Formula	Case	Method	Remark	¹¹⁵In NMR quadrupolar coupling parameter C_Q [MHz]
InGaZnO4 (amorphous)	In atom (bonded to 6 O; 3.70 Å from the defect) at interstitial H (charge -1; as H on metal; nearest metals In at 1.8 Å, Zn at 2.0 Å, Ga at 2.9 Å, Ga at 3.0 Å and Ga at 3.2 Å)	HSE06 on r2SCAN geometries	such values missed their lab check, which had only other elements; a learned potential made the glass; usually not the lowest form at this charge; includes a lasting rearrangement of the glass	-148